DFT results

r²SCAN gives Sc3MnIn3Ge2 [P-62m, hexagonal] a principal component of the electric field gradient at the germanium site of -7.54 ×10²¹ V/m², an electric field gradient asymmetry η at the germanium nucleus of 0.00, a magnitude of the Ge quadrupole coupling constant of 35.7 MHz and a maximum germanium nuclear quadrupole resonance (NQR) frequency of 5.96 MHz.
r²SCAN gives Ag2MnSbS4 [Pmn21] a principal component of the electric field gradient at the silver site of 4.09 ×10²¹ V/m², an electric field gradient asymmetry η at the silver nucleus of 0.07, a principal component of the electric field gradient at the manganese site of 1.05 ×10²¹ V/m², an electric field gradient asymmetry η at the manganese nucleus of 0.92, a magnitude of the Mn quadrupole coupling constant of 8.35 MHz and a maximum manganese nuclear quadrupole resonance (NQR) frequency of 2.24 MHz.
r2SCAN+U predicts that Na2ScMoO4 [P2/m, monoclinic] has a principal component of the electric field gradient at the scandium site of 1.90 ×10²¹ V/m², an electric field gradient asymmetry η at the scandium nucleus of 0.38, a magnitude of the Sc quadrupole coupling constant of 10.1 MHz, a maximum scandium nuclear quadrupole resonance (NQR) frequency of 2.13 MHz, a principal component of the electric field gradient at the molybdenum site of -1.45 ×10²¹ V/m² and an electric field gradient asymmetry η at the molybdenum nucleus of 0.87.
r2SCAN+rVV10 gives CrNbTe4 [P2/m, monoclinic] a principal component of the electric field gradient at the chromium site of 2.39 ×10²¹ V/m², an electric field gradient asymmetry η at the chromium nucleus of 0.87, a magnitude of the Cr quadrupole coupling constant of 8.66 MHz, a maximum chromium nuclear quadrupole resonance (NQR) frequency of 4.84 MHz, a principal component of the electric field gradient at the niobium site of -6.60 ×10²¹ V/m² and an electric field gradient asymmetry η at the niobium nucleus of 0.34.
r2SCAN+rVV10 predicts that CsHg5Cl11 [C2/m] has a principal component of the electric field gradient at the cesium site of -7.16 ×10²¹ V/m², an electric field gradient asymmetry η at the cesium nucleus of 0.65, a magnitude of the Cs quadrupole coupling constant of 0.594 MHz and a maximum cesium nuclear quadrupole resonance (NQR) frequency of 0.122 MHz.
r²SCAN gives GdFe2GeP [I4mm] a principal component of the electric field gradient at the gadolinium site of -7.54 ×10²¹ V/m², an electric field gradient asymmetry η at the gadolinium nucleus of 0.35, a magnitude of the Gd quadrupole coupling constant of 232 MHz, a maximum gadolinium nuclear quadrupole resonance (NQR) frequency of 118 MHz, a principal component of the electric field gradient at the iron site of -1.09 ×10²¹ V/m² and an electric field gradient asymmetry η at the iron nucleus of 0.63.
r2SCAN+rVV10 gives C13H13AgN2O2S [P-1, triclinic] a principal component of the electric field gradient at the sulfur site of 1.96 ×10²¹ V/m², an electric field gradient asymmetry η at the sulfur nucleus of 0.23, a magnitude of the S quadrupole coupling constant of 3.28 MHz and a maximum sulfur nuclear quadrupole resonance (NQR) frequency of 1.66 MHz.
r²SCAN gives ScPdB4 [Pbam] a principal component of the electric field gradient at the scandium site of -0.38 ×10²¹ V/m², an electric field gradient asymmetry η at the scandium nucleus of 0.53, a magnitude of the Sc quadrupole coupling constant of 2.03 MHz, a maximum scandium nuclear quadrupole resonance (NQR) frequency of 0.422 MHz, a principal component of the electric field gradient at the palladium site of -0.39 ×10²¹ V/m² and an electric field gradient asymmetry η at the palladium nucleus of 0.43.